Calculated properties

compound & space group & case & functional & remark & result \\
\hline
Sr$_{2}$AsI & - & (11-20)-oriented slab, roughly 9 angstroms thick, using the ordered phase's crystallographic axes & rev-vdW-DF2 & - & ionisation energy 3.61 eV \\
ordered Ga$_{0.4}$Al$_{0.6}$P$_{0.8}$As$_{0.2}$ & No. 44 & - & PET-OMat-S+D3(BJ) (machine-learned potential) & - & volume per atom 20.7 Å3/atom \\
BaPtTe & No. 194 & - & WC & doubtful: it includes the strain energy of another functional's geometry & formation energy -1.12 eV atom⁻¹ \\
NiTi$_{2}$O$_{5}$ & No. 63 & - & PBEsol+DMFT & - & highest long-lived on-site d-electron moment in the paramagnetic (PM) phase 1.861 μ_B; largest instantaneous d-electron local moment 1.903 μ_B \\